We ran r2SCAN meta-GGA on CuAgLi₂F₆ (R-3) and found that its largest atomic moment is 1.09 μB, its magnetisation is 0.00 T and its lead of parallel spins over the best other order is -9 meV per magnetic atom.